DFT results

1. Rh2AgIn3 (No. 123): SOGGA11 mean atomic volume 18.7 Å³/atom
2. CsN3 (R-3m): optB88-vdW mean atomic volume 26.7 Å³/atom
3. Ba6ZrSe5S3 (No. 42): DFT-LDA mean atomic volume 33.5 Å³/atom
4. CaGeIn4O8 (No. 160): GGA-PBEsol mean atomic volume 13.8 Å³/atom
5. Y2CuZn (No. 123): HSE mean atomic volume 22.2 Å³/atom
6. BaGaH5 (No. 4): r²SCAN mean atomic volume 14.0 Å³/atom
7. Tl2ZrF6 (No. 164), +3% (0001) biaxial strain: r²SCAN mean atomic volume 17.9 Å³/atom
8. PbNbP2O8 (No. 12): WC mean atomic volume 13.6 Å³/atom